a-InZnO (In:Zn = 1:1), O atom (bonded to 1 In and 3 Zn at 1.88 to 2.34 Å), pristine, quenched model 2 / r²SCAN with semicore states (remark: such values missed their lab check; a learned potential made the glass) / oxygen-17 quadrupolar coupling C_Q: -1.65 MHz
BN_ads → B_ads + N_ads on NbSi2(10-12), Si-terminated / RPBE//rev-vdW-DF2 (remark: not checked against measurements; the surface itself rearranges) / ΔE of reaction with adsorbates at infinite separation: -0.04 eV
clean (110) surface of RuAl, Cl atom (bonded to 2 Al and 2 Ru of the surface) of reacted PCl3 (split into P (on Al and Ru) and 3 × Cl (on Al and Ru)), coverage = 1.00/nm2 / PBEsol ΔSCF on r²SCAN+rVV10 geometries (remark: its lab check passed, but had no case like this; other products may be lower) / Fermi-referenced Cl 2p3/2 XPS binding energy calibrated to a single measured peak: 199.00 eV
underdense amorphous InGaZnO4 of density 4.75 g/cm³, O atom (bonded to 1 In and 3 Zn at 1.98 to 2.15 Å), pristine, quenched model 7 / LAK on r²SCAN geometries (remark: such values missed their lab check; a learned potential made the glass; the sign means little, as η is near 1) / oxygen-17 quadrupolar coupling C_Q: -2.73 MHz
gas-phase dissociative ionization e⁻ + FeCpCl(CO) → FeCpCl + CO⁺ + 2 e⁻ / r²SCAN-D4//ωB97X-D3(BJ) (remark: not checked against measurements; a ground state's spin is unsure) / thermochemical onset at 0 K: 14.82 eV
gas-phase electron-impact dissociative ionization e + AlCl3(AsH3) → AlCl2(AsH3)⁺ + Cl + 2e / B2GP-PLYP-D3(BJ)//ωB97X-D3(BJ) (remark: not checked against measurements) / thermochemical onset at 0 K: 11.41 eV
m-phase ZrO2(001) on an amorphous SiO2 layer, O atom (bonded to 2 Si at 1.69 Å and 1 Zr at 2.37 Å; 0.5 Å into the amorphous SiO2 from the interface) in a stack / HSE06 (remark: one small model of the interface) / ground-state intrinsic atomic orbital (IAO) charge on the oxygen atom: -0.90 e
polar orthorhombic (Pca21) Hf0.5Zr0.5O2 with Ga on 6.25% of the cation sites, Sc on 6.25% of the cation sites and compensating vacancies on 3.12% of the O sites, stress-free, one quasi-random Hf14Zr14Ga2Sc2O62 cell, lowest unconstrained path found for polarization reversal in 32 formula units / HSE06 on r²SCAN+rVV10 geometries (remark: a more distorted form of the stress-free polar phase is lower) / calculated VBM–CBM gap (at the transition state): 4.94 eV